Simulation summary

According to r2SCAN+rVV10//rev-vdW-DF2, the reaction Cu(CH3C(O)CHC(CH2)O)(acac)* → Cu(acac)* + CH3C(O)CHC(CH2)O* on Al/Cu-terminated θ-CuAl2(101) (acac: acetylacetonate) (remark: this method puts whole depositions too far uphill) has a surface reaction energy ΔE, each adsorbate in its own cell of -0.52 eV.